Calculated properties

formula; system; functional; WBI(Si–B_leaving); IAO charge on the central Si atom [e]; intrinsic atomic orbital (IAO) charge of the departing boron [e]
third transition state in the aqueous cleavage of the Si-B bond of SiF3-BH3⁻ (a cluster model of boron-doped silicon) by HF; "3 further explicit waters, etchant at 1 mol/L, associative path; at this point: Si-B breaks"; ωB97M-V/SMD//B3LYP-D4; 0.19; 2.05; -0.34